- In-Ga-Zn oxide (amorphous, 5:1:6 metal atomic ratio), H atom (neighbours Zn at 1.65 Å (which has 3 O), In at 1.88 Å (5 O); nearest O at 2.44 and 2.66 Å) at an O vacancy with one H 2.7 Å away (charge 0; as H on metal; the missing O was bonded to 1 In and 3 Zn; the metals nearest to the vacant site are Zn at 1.9 Å, Zn at 2.0 Å, In at 2.2 Å, Zn at 2.2 Å and Zn at 3.1 Å): HSE06 on r²SCAN geometries (remark: a learned potential made the glass; it may ionize in a larger cell; this form is never the stable one in HSE06) net s spin on the atom (in its PAW sphere) 0.006 electrons
- head-to-tail 90° (101) domain wall in tetragonal PbTiO3 containing a substitutional N_O defect, charge state -1, defect at fractional coordinates (0.5, 0.5, 0) of the nonpolar parent cell, one defect per 89 Å² of domain wall: r²SCAN on r²SCAN+rVV10 geometries (remark: not checked against measurements; the periodic cell distorts the wall's potential step; uncorrected for its images' field, which can attract the wall) binding energy to the wall (positive if they attract) 0.009 eV, size of its energy difference between the two domains 0.049 eV
- near-interface Ga dangling bond with three As back-bonds at HfO2/GaAs(110), 1.0 Å into the GaAs from interface 2, the lower (110) face of GaAs against HfO2, total charge 0, reaction: Ga• + H2O → Ga-OH + H: r²SCAN + transition-state theory with a kT/h prefactor (remark: one path at one site in one model; the released atom ends up bonded, not free; the reactants have a lower arrangement; not checked against measurements) log10 of the zero-point-corrected forward rate per second (at 125 °C) 10.2, log10 of the zero-point-corrected forward rate per second (at 400 °C) 11.5
- Mn substituting for Sc at the coincidence interface of Al3Sc(111) with N-terminated TiN(111), one impurity atom per 0.87 nm², near-coincidence match of 1:4 surface cells, in-plane rotation 0°, misfit accommodated by straining TiN -3.4% and -3.4%: DFT-PBEsol (remark: not checked against measurements; an idealized interface, with no sites tried inside the TiN) segregation energy from a substitutional site in bulk Al3Sc (negative if bound) (most stable site) -0.25 eV
- hexagonal tantalum mononitride (space group P-6m2, #187), Br bound to the N vacancy, Br coordination: 6 Ta + 8 N: DFT-r2SCAN Bader charge of Br -0.86 e, Bader volume of Br 14.7 Å³
- initially bare InP(110), after adsorbing 12.2 I per nm², 1.47 nm² cell: r²SCAN+rVV10 (remark: a lower structure may exist; a rebuilt layer, which a real surface needn't reach) mean Bader charge before the modification (lifted surface In bonded to 3 I of the added atoms) 0.87 e, mean Bader charge after the modification (lifted surface In bonded to 3 I of the added atoms) 1.07 e, mean length of the intact back bonds to P before the modification (lifted surface In bonded to 3 I of the added atoms) 2.509 Å, mean length of the intact back bonds to P after the modification (lifted surface In bonded to 3 I of the added atoms) 2.641 Å
- isolated Fe adatom at a close-packed step edge of W(110): transition-state theory on RPBE with r²SCAN+rVV10's prefactor (remark: the same calculation in r2SCAN+rVV10 missed its lab check on barriers) rate per path of hopping along the step's foot (25 °C) 7800 s⁻¹, rate per path of hopping along the step's foot (100 °C) 420000 s⁻¹, rate per path of hopping along the step's foot (250 °C) 4e+07 s⁻¹, rate per path of hopping along the step's foot (400 °C) 4.9e+08 s⁻¹
- the reaction TaCl5* → TaCl4* + Cl* on Si-terminated TaSi2(10-12) precovered with 11.8 Si per nm², 1.53 nm² cell: harmonic transition-state theory on r²SCAN+rVV10//rev-vdW-DF2 (remark: the same calculation in rev-vdW-DF2 missed its lab check on clean surfaces' barriers; may be too fast, as any rise to the separated fragments isn't counted) log10 of the reaction probability per collision from the gas (300 °C) 0.0
- GaN(0001), with three F for every four top Ga atoms, etch step *GaF2 + HF(g) → *GaF2-F + H (on 1 N) (HF splitting its H-F bond), 1.05 nm² cell: r²SCAN+rVV10 (remark: not checked against measurements; other bonds change too; the polar slab has an unscreened field; the product isn't quite the equation's) reaction energy (from the separated reactants to the product) -0.48 eV
- Si0.5Ge0.5(100)-(2×1), with one Cl on each dimer atom, etch step (*Ge)2(*GeCl)SiCl + Cl(g) → (*Ge)2SiCl2 + *GeCl• (Cl• breaking the Si-Ge dimer bond, from the Si side), at a site where one Si atom starts bonded to Cl at 2.04, Ge at 2.38, Ge at 2.39, Ge at 2.46 Å, 1.22 nm² cell: HSE06-D3(BJ)//r²SCAN+rVV10 with a ωB97M-V cluster correction (remark: not checked against measurements; one random arrangement of the alloy; without the halogen atom's spin-orbit coupling) adsorption energy before reaction (negative if bound) -0.11 eV, reaction energy (from the separated reactants to the product) -1.93 eV
- gaseous WBr3, name: tungsten tribromide: G0W0@ωB97X-D3(BJ)//ωB97X-D3(BJ) (remark: not checked against measurements) binding energy of occupied level 1 (counted from the highest, with levels of like energy grouped) 8.3 eV, binding energy of occupied level 2 (counted from the highest, with levels of like energy grouped) 9.4 eV, binding energy of occupied level 3 (counted from the highest, with levels of like energy grouped) 11.0 eV, binding energy of occupied level 4 (counted from the highest, with levels of like energy grouped) 11.4 eV, binding energy of occupied level 5 (counted from the highest, with levels of like energy grouped) 11.7 eV, binding energy of occupied level 6 (counted from the highest, with levels of like energy grouped) 12.2 eV
- clean (0001) surface of titanium, C atom (in CO; bonded to O, and to 3 Ti of the surface) of reacted Mo(CO)6 (split into C4MoO4 (on Ti), C (on Ti), O (on Ti) and CO (on Ti)), adsorbate coverage of 0.84 per nm²: r²SCAN ΔSCF on r²SCAN+rVV10 geometries (remark: its lab check passed, but had no case like this; other products may be lower) core-level C 1s binding energy (from the Fermi level, calibrated to one measured line) 283.62 eV
- hafnon (hafnium orthosilicate), N-Ti pair (N_O–Ti_Hf), ground-state configuration in each charge state: DD-r²SCAN (remark: the supercell may bias an open shell's anisotropy; not checked against measurements) slope of the formation energy with tensile biaxial strain in the (001) plane (charge 0) 132 meV/%, slope of the formation energy with tensile strain under uniaxial stress along [100] (charge 0, minimum over orientations) 45 meV/%, slope of the formation energy with tensile strain under uniaxial stress along [100] (charge 0, maximum over orientations) 81 meV/%
- Al(C2H5)Cl* dissociating to AlCl* + C2H5* on Al/Cu-terminated η2 CuAl(001) in the b < c < a axis convention: rev-vdW-DF2 Al-C distance in the transition state (breaking bond) 3.05 Å, magnitude of the transition state's imaginary frequency (rigid slab) 29 cm-1, net Bader charge on the adsorbate in the transition state -0.88 e, zero-point correction to the forward barrier -0.03 eV
- HBr on the clean W-terminated WC(0001) surface, molecularly adsorbed at 1.14 per nm²: RPBE (remark: the same calculation in r2SCAN+rVV10 missed its lab check; at best metastable, as a reacted form is lower in r2SCAN+rVV10) adsorption energy (negative if bound) -0.03 eV
- baddeleyite-type hafnium dioxide, F-In pair (F_O–In_Hf), at the O site with 3 Hf neighbors (average distance 2.08 Å), spin moment 1 μB in the +1 charge state and 0 μB in the 0 charge state: DD-r²SCAN (remark: such values missed their lab check) effective phonon energy (charge +1, along the +1/0 configuration coordinate) 27 meV, relaxation energy (charge 0, from the geometry of charge +1) 1.34 eV, Huang Rhys factor (charge 0, from the geometry of charge +1) 39, effective phonon energy (charge 0, along the +1/0 configuration coordinate) 30 meV, emission width at 0 K (electron capture at charge +1) 0.54 eV
- gaseous Zn(OtBu), name: (tert-butoxo)zinc: binary-encounter-Bethe (BEB) theory on G0W0 levels//ωB97X-D3(BJ) (remark: not checked against measurements) total electron-impact ionization cross section at 70 eV 16.6 Å², total electron-impact ionization cross section at 100 eV 16.4 Å², total electron-impact ionization cross section at 200 eV 13.6 Å², total electron-impact ionization cross section at 500 eV 8.44 Å², total electron-impact ionization cross section at 1000 eV 5.28 Å²
- AbbA–BccB–CbbC–BaaB-stacked 4L GaSe, site order: bottom to top, uppercase = anion: optB86b-vdW (remark: not checked against measurements) mean electrostatic potential at layer 2's atoms minus layer 1's (from the bottom) -13.3 mV, mean electrostatic potential at layer 3's atoms minus layer 2's (from the bottom) 1.2 mV, mean electrostatic potential at layer 4's atoms minus layer 3's (from the bottom) -35.9 mV
- wurtzite aluminium nitride, Ga-vacancy pair (Ga_Al–v_N), total spin moment of 0 μB in the +1 charge state and 1 μB in the 0 charge state: DFT-HSE06 (remark: from an extrapolated curve; such barriers missed their lab check, and real ones can be far lower) classical capture barrier from the configuration-coordinate curves (electron capture at charge +1) 0.15 eV
- F⁻-induced Si-Ge bond rupture with NH4⁺ present in the SiH(GeH3)2-GeH3 cluster model of SiGe in aqueous media, 1 M pre-complexed etchant, +3 explicit H2O, associative route: ωB97M-V/C-PCM//B3LYP-D4 (remark: this method missed its lab check; no saddle was found, so a constrained structure stands in for it) Gibbs energy of the second transition state relative to the separated reactants (Si-Ge breaks, 25 °C) 89.6 kJ/mol
- a-GaZnO (Ga:Zn = 1:1), Zn atom (bonded to 4 O; 3.27 Å from the defect) at interstitial H (charge -1; as H on metal; nearest metals Zn at 1.6 Å, Zn at 1.8 Å, Ga at 2.9 Å, Zn at 3.2 Å and Zn at 3.3 Å): LAK on r²SCAN geometries (remark: such values missed their lab check; a learned potential made the glass; usually not the lowest form at this charge) quadrupole coupling C_Q of ⁶⁷Zn 42.6 MHz
- tetragonal moly disilicide (space group I4/mmm, #139), Zr incorporated on the Mo sublattice (Zr_Mo), chemical potentials bounded by the elemental phases or spontaneous vacancy formation, competing compounds not considered: PBEsol on r²SCAN geometries (remark: not checked against measurements; may not be converged with the cell's size) solution energy (Mo-rich, Zr from bulk Zr) 1.05 eV, solution energy (Si-rich, Zr from bulk Zr) -0.75 eV
- clean (111) surface of iridium, C atom (in C14H17Ru; bonded to H and C, and to 2 Ir of the surface) of reacted Ru(EtCp)2 (split into C14H17Ru (on Ir) and H (on Ir)), adsorbate coverage of 0.98 per nm²: r²SCAN ΔSCF on r²SCAN+rVV10 geometries (remark: not checked against measurements; other products may be lower) core-level C 1s binding-energy shift (relative to C bonded to H, 2 C and Ru in gaseous Ru(EtCp)2, the lower in binding energy of 2 such, after adding the adsorbate-free surface's work function) -0.56 eV, initial-state part of the C 1s shift (relative to C bonded to H, 2 C and Ru in gaseous Ru(EtCp)2, the lower in binding energy of 2 such, after adding the adsorbate-free surface's work function) 2.30 eV, final-state (screening) part of the C 1s shift (relative to C bonded to H, 2 C and Ru in gaseous Ru(EtCp)2, the lower in binding energy of 2 such, after adding the adsorbate-free surface's work function) -2.86 eV
- α-cristobalite SiO2(101) with 4.9 single silanols per nm², reaction Ga-O-H* + SiH(NMe2)3 → Ga-O-SiH(NMe2)2* + HNMe2 (next cycle's ligand exchange; following O-H* + GaMe3 → O-GaMe2* + CH4 and then O-GaMe2* + H2O → O-GaMe(OH)* + CH4 and then O-GaMe(OH)* + H2O → O-Ga(OH)2* + CH4; the grafted Ga is bonded to one O and one OH of the surface), 1.63 nm² cell: r²SCAN+rVV10 (remark: the starting surface has a lower form; so low a frequency is only rough) lower bound on the transition state's imaginary frequency 105 cm-1
- molybdenum (space group Im-3m, #229), periodically ordered alloy containing 1 Sb_Mo per 16 Mo lattice sites, neutral Mo15Sb supercell, space group Pm-3m, uniaxial tension along [100], transverse stresses relaxed: DFT-r2SCAN transverse strain (perpendicular to the load and to [010], at 1% tensile strain) -0.3 %, transverse strain (perpendicular to the load and to [010], at 2.5% tensile strain) -0.7 %, transverse strain (perpendicular to the load and to [010], at 5% tensile strain) -1.4 %, transverse strain (perpendicular to the load and to [010], at 7.5% tensile strain) -2.1 %, transverse strain (perpendicular to the load and to [010], at 10% tensile strain) -2.9 %, transverse strain (perpendicular to the load and to [010], at 12.5% tensile strain) -3.7 %
- substitutional Ag at the Ti site 0.6 Å below the Si/Ti-terminated C54-TiSi2(131) surface, axis convention a < b < c: rev-vdW-DF2 height of Ag above the clean surface's top atoms -0.58 Å, displacement of Ag from the lattice site 0.19 Å, distance from Ag to the nearest Si 2.60 Å, distance from Ag to the nearest Ti 3.03 Å, Bader charge of Ag -0.33 e, largest displacement of a host atom 0.31 Å
- V/Pd(100) (single adatom): transition-state theory on RPBE with PBEsol's prefactor (remark: the same calculation in r2SCAN+rVV10 missed its lab check on barriers; the adatom is metastable, as it's lower once it enters or rearranges the surface; the program warned about an electronic state; the slab's magnetism may be an artefact; the prefactor is assumed, and may be tenfold off; only a scale, as the barrier is under 3 kT) rate per path of exchange with a surface atom (25 °C) 1.7e+12 s⁻¹, rate per path of exchange with a surface atom (100 °C) 2.2e+12 s⁻¹, rate per path of exchange with a surface atom (250 °C) 3e+12 s⁻¹, rate per path of exchange with a surface atom (400 °C) 3.6e+12 s⁻¹
- gaseous Sn(hmds)(OH), name: (bis(trimethylsilyl)amido)(hydroxo)tin: ωB97M-V//ωB97X-D3(BJ) (remark: not checked against measurements) vertical ionization energy 8.52 eV, adiabatic ionization energy 7.80 eV, vertical electron affinity 0.43 eV, adiabatic electron affinity 0.88 eV, anion vertical detachment energy 1.31 eV
- bare rutile SnO2(110), ordered monolayer of the thiol C6H5F9S (R-SH → RS* + H*, R = 1H,1H,2H,2H-perfluorohexyl, H* on a surface anion), 3.11 molecules per nm², 2 per cell: rev-vdW-DF2 (remark: this kind of calculation missed its lab check; sensitive to the slab's thickness; such changes were mostly too negative) change in work function on coating (the step in the vacuum level, with no band bending) 0.06 eV
- Ge(100)-(2×1)-H with singly H-terminated dimer atoms, reaction Ge-H* + BCl3 → Ge-Cl* + BHCl2 (ligand's swap with surface hydrogen), surface cell area 1.28 nm²: rev-vdW-DF2//r²SCAN+rVV10 (remark: not checked against measurements) activation barrier (from the adsorbed state) 0.38 eV, transition-state energy (relative to the separated reactants) 0.09 eV, reverse barrier (from the adsorbed products) 0.44 eV, overall barrier (largest rise from any state to a later one, desorption included) 0.38 eV
- dissociation of adsorbed Ru(CH2CHCHCH2)(CO)3 into adsorbed Ru(CH2CHCHCH)(CO)3 and H on NH-precovered Ru(0001) (7.5 NH per nm²), 1.59 nm² surface supercell: harmonic transition-state theory on rev-vdW-DF2 (remark: this method missed its lab check on clean surfaces' barriers; the layer has a lower arrangement that the search missed; may be too fast, as any rise to the separated fragments isn't counted) log10 of the reaction probability per collision from the gas (300 °C, if the layer doesn't block it) 0.0
- an O vacancy holding one H in amorphous In-Al-Zn oxide (In:Al:Zn = 3:1:2), charge +1, with H bonded to In at 1.87 Å, Zn at 1.89 Å, and 2.68 Å from the nearest O: DFT-r2SCAN (remark: a learned potential made the glass; this method's wavenumbers just missed their lab check) highest harmonic wavenumber of H 1363 cm-1, Bader charge of H -0.45 e